Calculated properties

ordered Sn₀.₂₅Ge₀.₇₅S₀.₅Te₀.₁₂₅Se₀.₃₇₅ in Cm, No. 8 / DFT-PBEsol / energy of mixing from SnGe3S2Se2 and SnGe3S2Te2 in the R3m structure 5.102 meV/atom